First-principles data

## amorphous Si3N4 with 4.3 NH2 and 4.3 NH per nm², etch step (*N)SiF3 + HF(g) + NH3(g) → *NH + NH3(g) + SiF4(g) (HF breaking the last Si-N back bond, with NH3 as the proton's relay; once the site has reacted with 2 HF), at the Si that starts bonded to F at 1.58, F at 1.58, F at 1.58 and N at 1.67 Å, whose 1.67 Å bond breaks, 1.16 nm² cell
HSE06-D3(BJ)//r2SCAN+rVV10 results
remark: one patch of a glass that a learned potential made; one site of one small amorphous model; the surface is metastable, as it has a lower form
calculated gap of the thin slab with its surface states (before the step): 4.66 eV
highest occupied level of the slab (before the step, relative to vacuum): -5.77 eV
lowest unoccupied level of the slab (before the step, relative to vacuum): -1.10 eV

## V_O with added N near the a-Al2O3/a-InGaZnO4 interface, within non-crystalline InGaZnO4, 6.4 Å from interface no. 1
TASK results
remark: one site in one model; a metastable level in HSE06; the glass itself may hold the carrier; the passivant doesn't stay bonded at the defect; includes a wider rearrangement of the stack; an unsure charge correction; its depth differs with its charge; the same calculation in HSE06 missed its lab check
transition level above valence band of amorphous InGaZnO4 (+5/+4): 0.27 eV